When an O atom (bonded to 2 In and 2 Zn; 2.10 Å from the defect) at interstitial H (charge -1; as a hydroxyl; nearest metals Zn at 2.3 Å, In at 2.4 Å, Zn at 2.4 Å, Zn at 2.5 Å and Zn at 2.8 Å) in glassy InGaZnO₄ is calculated with LAK on r2SCAN geometries (remark: such values missed their lab check; a learned potential made the glass; it may ionize in a larger cell; metals trap two of the electrons, and in HSE06 such forms are almost never as stable as charge +1; includes a lasting rearrangement of the glass), the quadrupole coupling C_Q of ¹⁷O is 1.14 MHz.